Simulation summary

DFT-HSE06 run on SnHgSTe (No. 160) finished: theoretical electronic band gap = 0.00 eV
DFT-HSE06 run on cubic perovskite Rh3ScB finished: theoretical electronic band gap = 0.00 eV
PBEsol+DMFT run on Al4Ni2CoW (No. 123) finished: theoretical electronic band gap = 0.00 eV
vdW-DF3-opt1 run on PtCoFe2La2B4 (No. 21), -0.75% [001] uniaxial strain finished: theoretical electronic band gap = 0.00 eV
DFT-HSE06 run on Cu2BaO2 (No. 141), +3% [001] uniaxial strain finished: theoretical electronic band gap = 3.00 eV
DFT-HSE06 run on Bi2SnCaO8 (No. 35) finished: theoretical electronic band gap = 0.97 eV
DFT-HSE06 run on Sn2SeTe (Pmn21), +2.4% uniaxial strain along [100], other dimensions held finished: theoretical electronic band gap = 1.07 eV
DFT-HSE06 run on Hg2Cs2Te3 (No. 12), strained +1.5% in shear between [100] and [010] finished: theoretical electronic band gap = 0.87 eV